{"formula": "α-Zn3(BO3)(PO4)", "case": "(010) facet, outermost layer a half-occupied layer of Zn, subsurface BO2", "xc": "r²SCAN", "Δz of surface Zn (positive away from the slab center) [Å]": -0.39}
{"formula": "monoclinic K4(H6TeO6)(P4O12)·2H2O (001)", "sg": "C2/c", "case": "outermost layer 2 H, subsurface HO2 (out of KH2O3), O and Te, from the bulk band edges", "xc": "r²SCAN", "conduction band minimum below the vacuum level [eV]": 2.16}
{"formula": "K2NiF4-type Ca2SiO4", "sg": "I4/mmm", "case": "oxygen vacancy, Wyckoff 4c, x = 0, y = 0.5, z = 0", "xc": "HSE", "remark": "further charges may be stable", "charge-state transition level (2+/+) referenced to the VBM [eV]": 3.41, "charge-state transition level (2+/+) under the CBM [eV]": 2.72, "charge-state transition level (+/0) referenced to the VBM [eV]": 3.68, "charge-state transition level (+/0) under the CBM [eV]": 2.45}
{"formula": "rhombohedral Sr2RhSi", "sg": "R3m", "xc": "r2SCAN+rVV10", "area-normalized exfoliation energy [meV Å⁻²]": 52.0, "per-atom exfoliation energy [meV/atom]": 195, "density of states D(EF) of the free-standing layer [per eV per atom]": 0.96, "work function of the layer [eV]": 3.03, "monolayer total magnetic moment [μB per formula unit]": 0.52}
{"formula": "tetragonal AgCuCdSiSe4", "sg": "I-4", "case": "silicon vacancy, under the most favorable growth conditions for the defect", "xc": "r2SCAN with HSE06 band edges", "remark": "further charges may be stable", "formation energy at the VBM for charge state -4 [eV]": 8.22}
{"formula": "monoclinic InGaZnO4", "sg": "P2/m", "case": "fluorine–tin complex (F_O–Sn_Ga), alloy in an ordered configuration", "xc": "HSE", "Eb ((F_O–Sn_Ga)²⁺ from F_O⁺ + Sn_Ga⁺, positive = bound) [eV]": -0.80, "Eb ((F_O–Sn_Ga)⁰ from F_O⁺ + Sn_Ga⁺ + 2 e⁻, positive = bound) [eV]": -0.29}
{"formula": "trigonal Al2WO6 (0001)", "sg": "P-31m", "case": "outermost layer a half-occupied layer of Al, subsurface 3 O, from the bulk band edges", "xc": "HSE", "conduction band minimum below the vacuum level [eV]": 5.93}
{"formula": "SrNi2(PO4)2·2H2O", "sg": "C2/m", "case": "(20-1) surface, ending in half a plane of SrNi2 over 2 O", "xc": "r2SCAN+U", "bulk CBM minus lowest unoccupied surface-state energy [eV]": 1.21, "mean in-plane tensile surface stress [N/m]": -0.1}
{"formula": "tetragonal SrPdSn3 (001)", "sg": "I4mm", "case": "outermost layer a half-occupied layer of Sr, subsurface Pd", "xc": "r²SCAN", "work function Φ [eV]": 2.35}
{"formula": "triclinic Pr2MoB2O9", "sg": "P-1", "case": "hydrogen in an interstitial position", "xc": "r2SCAN with HSE06 band edges", "remark": "further charges may be stable; 4f levels left out", "charge-state transition level (+/−) referenced to the VBM [eV]": 3.90, "charge-state transition level (+/−) under the CBM [eV]": 0.83}
{"formula": "monoclinic Ir3Si5", "sg": "P2_1/c", "case": "carbon substituting for silicon, 4e site, x = 0.45, y = 0.22, z = 0.31, in the growth limit that most favours the defect", "xc": "r2SCAN with HSE06 band edges", "remark": "further charges may be stable", "energy of defect formation with the Fermi level at the gap centre [eV]": 3.50}
{"formula": "triclinic C9H6O8Pb2", "sg": "P-1", "xc": "r2SCAN+rVV10", "theoretical SOC-corrected minimum direct gap [eV]": 3.24}